Simulation summary

| formula | space group | functional | remark | energy of formation [eV per atom] |
|---|---|---|---|---|
| As1 Cu1 Zn2 | Fm-3m | DFT (r2SCAN) | - | 0.3 |
| Ca6 F1 N1 Pb1 Sn1 | F-43m | SevenNet-0 (machine-learned potential) | - | -1.2 |
| Zr2NbPd | P4/mmm | DFT (r2SCAN) | - | -0.3 |
| NaLiO2 | P-6m2 | TPSS | - | -1.1 |
| B2 Nb1 V1 | Amm2 | hybrid DFT (HSE06) | - | -0.9 |
| F4 K1 Sc1 | P4/mmm | MS-PBEl | - | -3.4 |
| Bi1 Li1 O6 Sc2 | R3 | RPA@r2SCAN | - | -2.5 |
| Ag1 Na1 O2 | C2/c | r2SCAN+D3(BJ) | - | -0.7 |
| Mn1 Nb2 Zr1 | Immm | MACE-MPA-0 (machine-learned potential) | - | 0.0 |
| C3 Mo2 Ti1 Zr3 | P3m1 | DFT (LDA) | doubtful: it includes the strain energy of another functional's geometry | -0.5 |
| bismuth antimonate | P1 | DFT-PBEsol | - | -1.2 |
| Ga5 Ru1 Y1 | P4/mmm | vdW-DF-C09 | - | -0.5 |